| Compound | Symmetry | System | Functional | Result |
|---|---|---|---|---|
| FeGa3 (iron trigallide) | P42/mnm | biaxially strained by +1.2% in the (001) plane | PET-OMat-S (machine-learned potential) | energy relative to the unstrained cell 2.524 meV/atom; mean in-plane stress, positive in tension 2.081 GPa |
| P (phosphorus) | Cmce | pressurized to 0.5 GPa | optB86b-vdW | density of states within about 0.2 eV of the Fermi level 0.032 states/eV per atom |
| NaW7 | P-4m2 | +3% biaxial (110) strain at constant perpendicular cell length | PET-OMAD-S (machine-learned potential) | energy relative to the unstrained cell 45.66 meV/atom; mean in-plane stress, positive in tension 14.25 GPa |
| Ni3Ge2 | P-6m2 | - | r2SCAN meta-GGA | density of states within about 0.2 eV of the Fermi level 0.446 states/eV per atom |
| CdCl2 (cadmium chloride) | - | two-dimensional (2D) nanosheet, +1% in-plane biaxial strain | vdW-DF2 | ionization potential 8.47 eV |
| Cd2FeV2O8 | Cmce | - | PBE+U | magnetic moment 0.31 μB/atom |
| delafossite copper indium oxide | R-3m | - | PET-OMat-S (machine-learned potential) | lowest optical phonon at the zone centre (negative if imaginary) 125.9 cm⁻¹ |
| AlB3N4 | Pm | [100]–[010] shear strain: +5.4% | DFT (PBEsol) | hole mass (harmonic mean over directions) 0.949 m_e; energy relative to the unstrained cell 14.20 meV/atom; shear stress 11.10 GPa |